At the PBE0 level, marcasite iron disulfide (space group Pnnm) (uniaxial [001] strain of +1.6%) shows a computed energy band gap of 2.89 eV. According to PBE+D3(BJ), Nb2Mo2O11 (space group R-3m) (on the lattice of V2Mo2O11) has a computed energy band gap of 2.25 eV. According to r²SCANh, CuZn2GaS4 (space group I-42m) (+1.5% uniaxial strain along [001], other dimensions held) has a computed energy band gap of 2.48 eV. At the PBE level, Ag₅Cd₃ (space group Pm) shows a computed energy band gap of 0.00 eV.